Computed values

diffusion of the pair of substitutional Zn and a vacancy on Si sites along the (110) twin boundary in MnP-type NiSi | DFT-r2SCAN (remark: not checked against measurements) | [001] migration barrier 1.71 eV | [1-10] migration barrier 1.71 eV | migration barrier along the easiest direction, referenced to bulk 0.34 eV | migration barrier in the easiest direction minus the bulk's, plus the segregation energy -0.57 eV
Hf [No. 194], migration of the beryllium interstitial | optB86b-vdW on r2SCAN geometries (remark: not checked against measurements; activation energies built on it missed their lab check) | migration barrier Em (∥ [001]) 0.87 eV | Em (3D) 0.96 eV
argutite (GeO2), migration of the beryllium interstitial, path: the lowest for long-range travel along one line, charge +2 | DFT-HSE06 (remark: not checked against measurements) | migration barrier 0.64 eV | migration volume (positive if pressure raises the barrier) 0.8 Å3 | slope of migration energy vs. tensile biaxial strain in the (001) plane -58 meV/% | lowest (signed) strain coefficient of the migration energy among orientations, under uniaxial tension along [100] -25 meV/% | upper limit over orientations of the slope of hopping barrier versus tensile strain, uniaxial loading along [100] -6 meV/%
HfC [No. 225], migration of the platinum interstitial | RPBE on r2SCAN geometries (remark: not checked against measurements) | Em (3D) 2.56 eV | formation energy of the highest transition state for Pt migration, referenced to bulk Pt 9.22 eV | ΔE (true interstitial − most stable form, on a host atom's site) 2.09 eV | Em for the direct interstitial mechanism, solute never residing on a host site 0.47 eV